c-silicon, Cr_{i}–Al_{Si} center, charge +1, spin 2, about Cs symmetry, nucleus: Cr with 1 Al at 2.48 Å and 9 Si at 2.53 to 2.83 Å, part of the defect and with the most spin by DD-PBE0 on HSE06 geometries (remark: transition-metal guests' couplings missed their lab check; the orbital term is left out, and may be large) -> ⁵³Cr isotropic HFCC a_iso 15.7 MHz, chromium-53 anisotropic hyperfine coupling T (A∥ = a_iso + 2T) -2.81 MHz